DFT results

C4H4Al2Br6N2 (P2_1/c)
functional: r2SCAN+rVV10
first-neighbor distance r(C–H): 1.08 Å
first-neighbor distance r(C–N): 1.34 Å
first-neighbor distance r(Al–N): 2.00 Å
first-neighbor distance r(Al–Br): 2.26 Å

C14H10N6O4Zn (Cc)
functional: r2SCAN+rVV10
first-neighbor distance r(N–H): 1.04 Å
first-neighbor distance r(C–H): 1.08 Å
first-neighbor distance r(C–O): 1.25 Å
d_NN(N–N): 1.30 Å
first-neighbor distance r(C–N): 1.36 Å
first-neighbor distance r(Zn–N): 2.08 Å

Sc3IrIn2Al3 (P-62m)
functional: DFT-r2SCAN
first-neighbor distance r(Ir–Al): 2.62 Å
first-neighbor distance r(In–Al): 2.76 Å
first-neighbor distance r(Sc–Ir): 2.76 Å

Sr2AgIn6 (P-3m1)
functional: DFT-r2SCAN
first-neighbor distance r(Ag–In): 2.90 Å
first-neighbor distance r(Sr–In): 3.49 Å

OsBr3Cl2 (P-1)
functional: r2SCAN+rVV10
first-neighbor distance r(Os–Cl): 2.25 Å
first-neighbor distance r(Os–Br): 2.38 Å

Mg2AuInSe4 (I-42m)
functional: r2SCAN+rVV10
first-neighbor distance r(Mg–Se): 2.56 Å
first-neighbor distance r(In–Se): 2.59 Å
first-neighbor distance r(Au–Se): 2.62 Å

ScPt3Zn2 (P-3m1)
functional: DFT-r2SCAN
first-neighbor distance r(Pt–Zn): 2.57 Å
first-neighbor distance r(Sc–Pt): 2.73 Å

Na3Ag5Cl8 (R-3m)
functional: DFT-r2SCAN
first-neighbor distance r(Ag–Cl): 2.78 Å
first-neighbor distance r(Na–Cl): 2.79 Å